Within rev-vdW-DF2, an ordered monolayer of the carboxylic acid C12H25NO2 (R-COOH → RCOO* + ½ H2, R = 11-aminoundecyl) on bare Cu(111) substrate (packing density 4.55 molecules/nm², 1 per supercell) (remark: not checked against measurements) is found to have a SAM formation energy per molecule vs the unfunctionalized surface and gas-phase precursor (negative if exothermic) of -1.59 eV, an energy change per unit area on reaction of the gas with the uncoated surface (negative if energy is released) of -7.2 eV/nm² and a bare-substrate work function of 5.06 eV. MoO2Cl2 adsorbed on a full inhibitor layer of butylphosphonic acid (bound by BuPO3H2 → PC4H10O3* + ½ H2; 5.7 per nm²), less one molecule per cell, on clean ruthenium (0001) surface (1.57 nm² supercell, gas pressure 10 Pa) was studied in transition-state theory on r²SCAN+rVV10 (remark: not checked against measurements; the reference layer relaxed to a lower form; with estimated vibrations), where its log10 θ_eq of the intact molecule at 400 °C, neglecting reactions equals 0.0. Within B2GP-PLYP-D3(BJ)//ωB97X-D3(BJ), the EI fragmentation CoI + e⁻ → I⁺ + Co + 2e⁻ in the gas phase (remark: not checked against measurements; includes a large, rough spin-orbit shift) is found to have a thermodynamic threshold energy at 0 K of 13.10 eV. bond scission in SiI₃N(CH₃)₂* yielding SiI₂N(CH₃)₂* + I* on Si-terminated TiSi(210) (axes chosen so that b < c < a) was studied in rev-vdW-DF2 (remark: this method missed its lab check), where its transition-state energy relative to the adsorbed reactant equals 0.09 eV and its transition-state energy referenced to the vapour-phase reactant equals -1.28 eV. an individual Fe atom on the (0001) surface of Co was studied in transition-state theory on RPBE (remark: the same calculation in r2SCAN+rVV10 missed its lab check on barriers), where its adatom hop rate per path along the easy diffusion direction at 25 °C equals 1.4e+10 s⁻¹ and its adatom hop rate per path along the easy diffusion direction at 100 °C equals 3.9e+10 s⁻¹. the third intermediate in the aqueous cleavage of the Si-N bond of Si(OH)F2-NHSiH3 (a cluster model of silicon nitride) by F⁻ (3 further explicit waters, etchant at 1 mol/L, associative path; at this point: adduct) was studied in B3LYP-D4/C-PCM, where its d(Si–N) for the bond to the leaving group equals 2.032 Å. Within r²SCAN with semicore states, an O atom (bonded to 1 In, 2 Ga and 1 Zn at 1.89 to 2.56 Å) in non-crystalline In–Ga–Zn oxide with [In]:[Ga]:[Zn] = 3:2:1 (pristine, quenched model 1) (remark: such values missed their lab check; a learned potential made the glass) is found to have an electric quadrupole coupling constant C_Q of the O-17 nucleus of 4.54 MHz. the gas-phase EI fragmentation pathway VO(NH₂)₃ + e⁻ → V(NH₂)₃ + O⁺ + 2e⁻ was studied in B2GP-PLYP-D3(BJ)//ωB97X-D3(BJ) (remark: not checked against measurements), where its thermodynamic threshold energy at 0 K equals 20.69 eV. The reaction AlHMe2 → C2H6Al* + H* (by C-H scission, on the surface's metal atoms; AlHMe2 = hydridodimethylaluminium) on bare TiN(100) slab (slab cell with a surface area of 1.16 nm²) was studied in RPBE//r²SCAN+rVV10 (remark: not checked against measurements), where its energy change of reaction from isolated reactants to adsorbed products equals 0.15 eV. the reaction AlH(Cp)* → AlH* + (Cp)* on Al/Rh-terminated RhAl(110) was studied in harmonic transition-state theory on r²SCAN+rVV10//rev-vdW-DF2 (remark: the same calculation in rev-vdW-DF2 missed its lab check on barriers), where its log10(k_f/s⁻¹) at 200 °C equals 9.7, its log10(k_f/s⁻¹) at 300 °C equals 10.3, its log10(k_f/s⁻¹) at 400 °C equals 10.8 and its log10 of the reverse rate constant in s⁻¹ at 300 °C, per site at unit coverages equals 10.6. self-localized holes in the peroxide configuration (q = +2) in an amorphous In-Zn-O network with 1 In to every 1 Zn (located within a few Å of an O atom contributing to the VBM, whose bonds were originally 1.90 and 1.92 Å to Zn and 2.13 Å to In, ε_F at the CBM, relative to the defect-free host) was studied in HISS (remark: a learned potential made the glass; not checked against measurements, and a related check on crystals missed; one site in one model; includes a lasting rearrangement of the glass), where its formation energy of the defect in the +2 charge state equals 3.44 eV. The Si(Ga)-V(O) associate in IGZO (InGaZnO₄) [No. 10] (ordered cation arrangement, O site bonded to 1 Ga and 3 In at 2.15 Å on average, net magnetization 0 μB (q = +3), 1 μB (q = +2)) was studied in DD-r²SCAN (remark: one charge is never the lowest (negative U); the pair isn't bound at some charges), where its mass-weighted atomic displacement between the relaxed +3 and +2 charge states equals 3.73 amu^½ Å and its ΔR_max between charge states +3 and +2 equals 0.18 Å.